{"compound": "intermetallic RuIrNi2Al4", "space_group": "R-3m, No. 166", "system": "(11-20) face, film 6.2 angstroms in thickness", "method": "PBEsol", "DOS within ~0.2 eV of E_F [states/eV per atom]": 0.441}